Calculated properties

BaZn2Si (Pmmn) by PBEsol => formation enthalpy -0.22 eV per atom
Ru7Pt (Fmm2) by PET-MAD-S 1.6 (machine-learned potential) => formation enthalpy 0.01 eV per atom
Mo2Ir3Ni3 (P-6m2) by PET-OMat-S (machine-learned potential) => formation enthalpy -0.21 eV per atom
Fe4Sn5Si3 (C2) by MACE-MPA-0 (machine-learned potential) => formation enthalpy 0.08 eV per atom
Hf2NbSnS8 (P2/m) by TPSS (remark: doubtful: it includes the strain energy of another functional's geometry) => formation enthalpy -1.11 eV per atom
TiSnTaTe6 (P3m1) by rVV10 => formation enthalpy -0.28 eV per atom
MgGaF5 (P-1) by RPA@r2SCAN (remark: doubtful: it includes the strain energy of another functional's geometry) => formation enthalpy -3.07 eV per atom
Rb2Ag6SnGe (R3m) by PBEsol => formation enthalpy 0.04 eV per atom
SrCaCd2O4 (I4/mmm) by r2SCAN+D3(BJ) (remark: doubtful: it includes the strain energy of another functional's geometry) => formation enthalpy -1.98 eV per atom
Co5SnAs2 (Immm) by r2SCAN+rVV10 => formation enthalpy 0.00 eV per atom
Pd6PTe2 (I4mm) by TM (remark: doubtful: it includes the strain energy of another functional's geometry) => formation enthalpy -0.25 eV per atom
Zr3TiPt4Pd8 (I4/mmm) by PET-OMat-S (machine-learned potential) => formation enthalpy -0.86 eV per atom